r2SCAN+U run on CrMnSr2O6 (#123) finished: ΔE_f = -2.57 eV per atom
DFT (r2SCAN) run on Y2NiSe (Cmcm) finished: ΔE_f = -1.18 eV per atom